DFT results

O-vacancy defect with NH added, near the a-SiO2/a-InGaZnO4 heterointerface, distance from interface 2 into the amorphous InGaZnO4: 1.2 Å; HISS (remark: one site in one model; shallow levels aren't counted; the passivant doesn't stay bonded at the defect); stable charge with the Fermi level at the VBM of amorphous InGaZnO4 2 e; stable charge with the Fermi level at the CBM of amorphous InGaZnO4 0.00 e